DFT results

Crystal	Theory	Remark	Result
CuAl2 (101) (I4/mcm) with a TiN (100) (Fm-3m) overlayer	r2SCAN+rVV10	-	work of separation per unit area 1.27 J m-2; shortest nearest-neighbour distance across the interface 1.96 Å; V_CPD -1.85 eV
PdSe2/MoS2 van der Waals heterostructure	r2SCAN+rVV10	-	E_bind 16.0 meV/Å^2; interlayer distance 3.25 Å; interface dipole barrier -0.0547 eV
HfO2 (001) (P42/nmc) with a Mo (100) (Im-3m) overlayer	r2SCAN+rVV10	this method failed a lab check: work of separation	work of separation per unit area 2.35 J m-2
P-3m1 MgCl2(0001) on Fd-3m Si(110)	r2SCAN+rVV10	-	work of separation per unit area 0.141 J m-2; shortest nearest-neighbour distance across the interface 3.49 Å; potential step due to the interface dipole -0.309 eV
LaOS (201) (Cmce) with a LaOCl (001) (P4/nmm) overlayer	r2SCAN+rVV10	-	work of separation per unit area 0.606 J m-2; shortest nearest-neighbour distance across the interface 2.38 Å; potential step due to the interface dipole 0.590 eV
CoCr2O4 (111) (Fd-3m) with an In (101) (I4/mmm) overlayer	r2SCAN+rVV10	-	shortest nearest-neighbour distance across the interface 2.15 Å; potential step due to the interface dipole -0.585 eV
NbS2/monolayer ZrS2 junction	r2SCAN+rVV10	-	ideal work of separation (unrelaxed) 0.259 J m-2; interlayer distance 3.24 Å; work function Φ of the contact 6.29 eV; vacuum-level shift ΔE_vac upon sheet adsorption -0.0967 eV
I4/mcm Mo2B(001) on F-43m GaP(110), fit 2	r2SCAN+rVV10 with HSE06 band edges	this method failed a lab check: a barrier's change between two metals on one substrate	n-type Schottky barrier 1.25 eV; p-type Schottky barrier 0.966 eV
Mo2C/BeTe (001) interface	r²SCAN	-	interface energy 1.91 J m-2
In2O3 (100) (Ia-3) with a PdCoO2 (01-15) (R-3m) overlayer	r2SCAN+rVV10	-	shortest nearest-neighbour distance across the interface 1.91 Å
ErSb/Cd2SeTe (110) interface	r²SCAN	-	interface energy -0.452 J m-2
BiOCl (001) (P4/nmm) with a Cu (100) (Fm-3m) overlayer	r2SCAN+rVV10	-	shortest nearest-neighbour distance across the interface 2.66 Å; potential step due to the interface dipole 0.137 eV
NaF (100) (Fm-3m)/Li2Te (111) (Fm-3m) stack	r2SCAN+rVV10 with HSE06 band edges	-	valence-band offset (film minus the substrate) -4.49 eV; conduction-band offset (film minus the substrate) 1.43 eV
TbAs (100) (Fm-3m)/LiI (100) (Fm-3m) contact	r2SCAN+rVV10 with HSE06 band edges	this method failed a lab check: a barrier's change between two metals on one substrate; 4f levels left out	n-type Schottky barrier 2.82 eV; p-type Schottky barrier 2.15 eV
AlN (0001)A (P63mc) with a Nd (0001) (P63/mmc) overlayer, lattice match 2	r2SCAN+rVV10	this method failed a lab check: work of separation	work of separation per unit area 3.14 J m-2
Ru (0001) (P63/mmc)/MgF2 (101) (P42/mnm) contact	r2SCAN+rVV10 with HSE06 band edges	this method failed a lab check: a barrier's change between two metals on one substrate	n-type Schottky barrier 3.52 eV; p-type Schottky barrier 6.11 eV